DFT results

Calculations on Co2Ti3Ge4 in C2/m with HSE06 yield a density of states within about 0.4 eV of the Fermi level of 0.425 states/eV per atom.

With SevenNet-l3i5 (machine-learned potential), we obtain for Zr4Zn3Al in P4/mmm a shear modulus (Hill average) of 28.86 GPa, a Young's modulus (Hill average) of 79.33 GPa, an elastic constant C11 of 124.7 GPa, an elastic constant C12 of 100.4 GPa, an elastic constant C13 of 98.58 GPa and an elastic constant C33 of 109.1 GPa.

Calculations on a neutral missing Ti atom (VTi) (site 1 of 2) in orthorhombic Zr2Ti3N5 in Immm (50-atom cell) with r2SCAN yield a density of states within about 0.4 eV of the Fermi level of 0.378 states/eV per atom.

Calculations on wolframite-type indium vanadate in P2/c with HSE06 yield a lattice constant a of 4.723 Å, a lattice constant b of 5.633 Å and a lattice constant c of 4.921 Å.